{"compound": "Ni₃AuSn₂", "space_group": "P6/mmm", "system": "P6/mmm ordered phase, 33% dissimilar pairs", "method": "mBEEF", "remark": "doubtful: it includes the strain energy of another functional's geometry", "energy relative to the P6/mmm ordering with 67% unlike pairs [meV per atom]": -16.83}
{"compound": "MgLu2B6", "space_group": "P63/mmc", "method": "WC", "remark": "doubtful: it includes the strain energy of another functional's geometry", "energy relative to the P6/mmm ordering with 67% unlike pairs [meV per atom]": 20.53}